DFT results

Task: estimate the MACE-MPA-0 (machine-learned potential) result for VNbO2Se2 (Cmmm).
Answer: volume per atom 17.0 A^3/atom

Task: estimate the PET-OMat-S (machine-learned potential) result for BiSbN2Cl2 (Cmmm) (at p = 4.5 GPa).
Answer: volume per atom 19.2 A^3/atom

Q: What does rigid-ion Morse (force field) give for the barium calcium titanium oxide Ba2CaTi3O9 (Amm2) (biaxially strained by -1.5% in the (001) plane) (remark: doubtful)?
A: The volume per atom is 12.1 A^3/atom.

Task: estimate the MACE-MPA-0 (machine-learned potential) result for PbHgSeTe (R3m).
Answer: volume per atom 31.1 A^3/atom